First-principles data

Co4Hf3V intermetallic in No. 229 was studied in PET-OMat-S (machine-learned potential), where its transverse wave speed c_T in a polycrystalline solid equals 2.318 km s⁻¹ and its θ_D from the mean sound velocity equals 313.6 K.
Within rVV10, hafnium tin sulfide (HfSnS4) in No. 8 is found to have a volume of 23 Å3/atom.